Simulation summary

Formula; System; Method; Remark; Quadrupole coupling C_Q of ¹⁷O [MHz]
low-density a-InGaZnO4 (ρ = 4.75 g/cm³); "O atom (bonded to 2 Ga and 1 Zn; 2.98 Å from the defect) at an O vacancy (charge 0; the missing O was bonded to 2 In and 1 Ga; nearest metals Ga at 1.4 Å, In at 1.7 Å, In at 2.3 Å, Ga at 3.3 Å and Zn at 3.8 Å)"; LAK on r2SCAN geometries; "such values missed their lab check; a learned potential made the glass"; 5.11